Calculated properties

With PBEsol, we obtain for SrIr2Zn (R-3m, no. 166) a resistivity at 300 K of 64.1 μΩ cm.
Calculations on Ti3RuAl3Sn2 (P-62m, no. 189) with r²SCAN yield a resistivity at 300 K of 104.8 μΩ cm.
Calculations on La2SbSe (R-3m, no. 166) (on the lattice of La2AsSe) with PBEsol yield a resistivity at 300 K of 23.4 μΩ cm.
With r²SCAN, we obtain for HfPd3Zn2 (P4/mmm, no. 123) (on the lattice of NbPd3Zn2) a resistivity at 300 K of 12.8 μΩ cm.
With PBEsol, we obtain for W2TiAl (P42/mmc) a resistivity at 300 K of 67.5 μΩ cm.
Calculations on PtPd5 (P-6m2, no. 187) with PBEsol yield a resistivity at 300 K of 18.1 μΩ cm.
With PBEsol, we obtain for CuAl2 (copper dialuminide) (Cmmm, no. 65) a resistivity at 300 K of 5.6 μΩ cm. Experiment gives CuAl2 (I4/mcm) a resistivity of 6 μΩ cm.
Calculations on SrLaAl2Si2 (P-3m1, no. 164) with r²SCAN yield a resistivity at 300 K of 57.7 μΩ cm.
Calculations on Ir2CuZn5 (I4/mmm, no. 139) with r²SCAN yield a resistivity at 300 K of 16.1 μΩ cm.
Calculations on Cu3Sb (copper(I) antimonide) (I4/mmm, no. 139) with PBEsol yield a resistivity at 300 K of 9.7 μΩ cm.
With r²SCAN, we obtain for CsCu4S3 (P4/mmm, no. 123) (remark: doubtful) a resistivity at 300 K of 103.3 μΩ cm.
With r²SCAN, we obtain for W2IrCo (Pmmm, no. 47) a resistivity at 300 K of 10.1 μΩ cm.
With r²SCAN, we obtain for SrCuGe2 (R-3m, no. 166) a resistivity at 300 K of 24.9 μΩ cm.
With PBEsol, we obtain for Ta2V3Mo (R-3m, no. 166) a resistivity at 300 K of 19.5 μΩ cm.
With PBEsol, we obtain for SrAg (Pm-3m, no. 221) a resistivity at 300 K of 13.4 μΩ cm.
Calculations on Mg2Zn3Al (R-3m, no. 166) with r²SCAN yield a resistivity at 300 K of 10.8 μΩ cm.
With r²SCAN, we obtain for Ti4GaN2S (P-6m2) (on the lattice of Ti4GaC2S) a resistivity at 300 K of 39.0 μΩ cm.
With r²SCAN, we obtain for IrRh2Al4 (Cmmm) a resistivity at 300 K of 12.2 μΩ cm.
Calculations on Nb3Pd (Pm-3n) with PBEsol (remark: doubtful) yield a resistivity at 300 K of 244.2 μΩ cm.
With r²SCAN, we obtain for YAg2 (I4/mmm, no. 139) a resistivity at 300 K of 11.1 μΩ cm.
Calculations on BaPtSi3 (I4mm, no. 107) with r²SCAN yield a resistivity at 300 K of 26.7 μΩ cm.
With PBEsol, we obtain for Ta2WTi3 (Amm2, no. 38) (on the lattice of Ta2WMo3) a resistivity at 300 K of 46.1 μΩ cm.
With r²SCAN, we obtain for Zr6PdSi2 (P-62m) a resistivity at 300 K of 79.4 μΩ cm.
With r²SCAN, we obtain for Pt3Te2 (R32) a resistivity at 300 K of 21.3 μΩ cm.
With PBEsol, we obtain for Mg3PdGa2Al3 (P-62m, no. 189) a resistivity at 300 K of 10.8 μΩ cm.
Calculations on MgLuPdAg (F-43m, no. 216) with r²SCAN yield a resistivity at 300 K of 13.1 μΩ cm.
Calculations on Mg3Rh2PtIn3 (P-62m, no. 189) with PBEsol yield a resistivity at 300 K of 17.9 μΩ cm.
With PBEsol, we obtain for BaCu (Cmcm) (on the lattice of BaZn) a resistivity at 300 K of 76.4 μΩ cm.
Calculations on ScZrN (P-6m2) with PBEsol yield a resistivity at 300 K of 39.1 μΩ cm.
Calculations on WTiSi4 (P4/nmm) with r²SCAN yield a resistivity at 300 K of 33.3 μΩ cm.
Calculations on Sc3Si5 (P-62m, no. 189) with PBEsol yield a resistivity at 300 K of 34.8 μΩ cm.
Calculations on SrRhZn (Imma) with PBEsol yield a resistivity at 300 K of 35.5 μΩ cm.